Calculated properties

When the etch step (*O)3SiCl + HF(g) + HF(g) → (*O)2SiClF + *OH + HF(g) (HF breaking the Si-O back bond, with a second HF as the proton's relay) on (101) face of low cristobalite (SiO2) bearing 4.9 Cl atoms per nm² (simulation box with 1.63 nm² in-plane area) is calculated with RPBE//r²SCAN+rVV10 (remark: not checked against measurements; a better way to the gas may need less), the desorption energy of the gas-phase product is -0.09 eV.